Calculated properties

[r2SCAN meta-GGA] CsTiTe2 in R-3m, (11-23) surface: VBM depth below vacuum = 2.56 eV
[r2SCAN meta-GGA] bismuth orthoniobate (BiNbO4) in C2/c: incompressibility = 138 GPa
[r2SCAN meta-GGA] SrAg3GaSe4 in Pnma: volume = 25.5 Å^3/atom
[r²SCAN+rVV10] CuTiSbS4 in P4_122: volume = 19.8 Å^3/atom
[r2SCAN meta-GGA] BaFeZnAs2 in P4/nmm: magnetization M = 0.00 μ_B/atom
[HSEsol] Cs2ZnSb2Te5 in Pnma: heat of formation = -0.60 eV/atom
[r2SCAN meta-GGA] Sr2Lu2O5 in P2/c: magnetization M = 0.00 μ_B/atom
[r2SCAN meta-GGA] Sr2ReO4 in I4/m, (231) surface: surface energy σ = 0.75 J m-2
[a learned potential, on a structure that the potential relaxed and DFT didn't] Li2BaNiCuN2 in I-4m2: volume after relaxation with a machine-learning interatomic potential instead of DFT = 14.06 Å^3/atom, energy of formation ΔEf from a machine-learned interatomic potential at the geometry optimized with that potential rather than DFT = -0.397 eV/atom, MLIP energy above competing phases (MLIP-relaxed structure, no DFT relaxation) = 19 meV per atom
[r²SCAN+rVV10] AgAuTe in I4_122: magnetization M = 0.00 μ_B/atom
[HSE06+D3] RuNbO5 in P2_1/c: volume = 11.0 Å^3/atom
[r2SCAN meta-GGA] Co3Si5 in C2/m, (010) surface, no spin: work function = 5.01 eV
[r²SCAN+rVV10] Mg4BAsSe4 in Cmc2_1, treated as non-magnetic: heat of formation = -1.10 eV/atom
[r2SCAN meta-GGA] NaAg2Fe5S9 in P2_1: ρ = 3.62 g cm⁻³, E_compound − E_competing phases = 33 meV per atom, cohesive energy = 3.89 eV/atom
[r²SCAN+rVV10] SrCuScTe3 in Cmcm: ρ = 5.83 g cm⁻³, E_compound − E_competing phases = -7 meV per atom, cohesive energy = 4.27 eV/atom
[r2SCAN meta-GGA] Y2MoN4 in Imma: volume = 14.4 Å^3/atom
[r2SCAN meta-GGA] Fe6Al9Ge in P4mm: volume = 12.6 Å^3/atom
[r2SCAN meta-GGA] KSrAs in P4/nmm: magnetization M = 0.00 μ_B/atom
[r2SCAN meta-GGA] Sr2Mg3O5 in Pmmn: ρ = 4.29 g cm⁻³, E_compound − E_competing phases = 70 meV per atom, cohesive energy = 5.20 eV/atom
[r²SCAN+rVV10] CuSeO4 in Pnma: volume = 12.1 Å^3/atom
[r2SCAN meta-GGA] Zr6Ta2NbC2N7 in R3m: shear modulus of elasticity = 169 GPa, Young's modulus (Y) = 424 GPa
[r2SCAN meta-GGA] La3O4F in Cmcm: volume = 17.7 Å^3/atom
[r2SCAN meta-GGA] BaGeO2(SO4) in P2_1: volume = 14.8 Å^3/atom
[r2SCAN meta-GGA] CrAlSi2 in Cmcm: incompressibility = 140 GPa